formula	symmetry	functional	formation energy from the elements [eV per atom]
TlTaS3	Pnma, #62	r2SCAN+rVV10	-0.96
Ba2Zn3Se	R-3m, #166	GGA-PBE	-0.73